Q: What does r²SCAN+rVV10 give for layered hexagonal AlN co-doped with 12.5 cat% Ca and 12.5 cat% Ge, held flat (relaxed lattice parameters and positions (zero stress), one Al36Ca6Ge6N48 SQS, no configurational averaging) (remark: not checked against measurements)?
A: The lattice constant a is 3.375 Å and the lattice constant c is 4.284 Å.

Task: estimate the r2SCAN result for polar orthorhombic (Pca21) ZrO2 with Sc on 6.25% of the cation sites and compensating vacancies on 1.56% of the O sites ((001) film at -1% biaxial strain, one quasi-random Zr30Sc2O63 cell, uniform polarization reversal with the polar and spacer layers swapping roles) (remark: the same calculation in r2SCAN+rVV10 missed its lab check; real films switch at far lower fields).
Answer: intrinsic coercive field from the path's steepest slope (forward) 8.3 MV/cm and intrinsic coercive field from the path's steepest slope (backward) 6.9 MV/cm

Q: What does PBEsol ΔSCF on r²SCAN+rVV10 geometries give for a C atom (in C8H8O2Ru; bonded to 2 H and 2 C; one of 2 alike) of the adsorbed product of the step Ru(chd)(CO)3 → Ru(chd)(CO)2* + CO (chd = 1,3-cyclohexadiene) on β-Si3N4 (0001) facet functionalized with NH2 at 6.0/nm² and NH at 6.0/nm² (surface coverage 0.67 nm⁻²) (remark: not checked against measurements; the product may have lower forms)?
A: The core-level C 1s binding-energy shift (relative to C bonded to 2 H and 2 C in gaseous Ru(chd)(CO)3) is -1.93 eV.

Task: estimate the LDA result for a coherent rutile TiO2/SiO2 multilayer with periodic (100) stacking (1 and 1 cation planes in turn, stress-free, space group Cmmm, the ideal rutile cell's axes) (remark: the same calculation in r2SCAN+rVV10 missed its lab check; undoped rutile TiO2 comes out much too soft).
Answer: soft-mode frequency along a 268 cm-1, soft-mode frequency along b 268 cm-1, soft-mode frequency along c 104 cm-1, soft-mode share of the ionic permittivity along a 0.55, soft-mode share of the ionic permittivity along b 0.55 and soft-mode share of the ionic permittivity along c 0.94

Q: What does rev-vdW-DF2//r²SCAN+rVV10 give for the reaction MoOCl4 → MoOCl3* + Cl* on model native oxide of Cu: Cu2O(100), bridging OH coverage 5.6 per nm² (supercell area of 1.43 nm²) (remark: r2SCAN+rVV10 missed its lab check on barriers; a spin crossing wasn't calculated)?
A: The transition-state energy (relative to the separated reactants) is -1.54 eV.

Task: estimate the LAK on r²SCAN geometries result for an In atom (neighbours O at 2.10, 2.10, 2.10, 2.13 and 2.24 Å; nearest metal Zn at 3.10 Å; 4.71 Å from the defect) at an O vacancy (charge +1; the missing O was bonded to 2 In and 1 Ga; nearest metals Ga at 1.7 Å, In at 2.1 Å, In at 2.4 Å, Ga at 3.4 Å and Zn at 3.5 Å) in amorphous phase of In-Ga-Zn-O with 3:1:2 cation stoichiometry (remark: a learned potential made the glass; this form is never the stable one in HSE06).
Answer: net s spin on the atom (in its PAW sphere) 0.004 electrons, net p spin on the atom (in its PAW sphere) 0.004 electrons and net d spin on the atom (in its PAW sphere) 0.001 electrons

Task: estimate the HSE06 on r²SCAN+rVV10 geometries result for orthorhombic antipolar Hf0.5Zr0.5O2 (space group No. 61, Pbca) containing silicon on 6.25% of its cation sites (lattice-matched to the polar phase's (001) plane under -1% biaxial strain, own minimum-energy orientation, cation disorder from a single Hf15Zr15Si2O64 SQS) (remark: not checked against measurements).
Answer: calculated band gap (counting any defect levels) 5.26 eV

Task: estimate the r2SCAN result for an O atom (bonded to 3 In and 1 Zn; 3.74 Å from the defect) at interstitial H (charge +1; as a hydroxyl; nearest metals In at 2.5 Å, Zn at 2.6 Å, In at 2.8 Å, In at 2.8 Å and Zn at 2.8 Å) in amorphous In-Ga-Zn oxide (In:Ga:Zn = 3:1:1) (remark: such values missed their lab check; a learned potential made the glass; includes a lasting rearrangement of the glass).
Answer: quadrupole coupling C_Q of ¹⁷O -2.16 MHz and field-gradient asymmetry η 0.67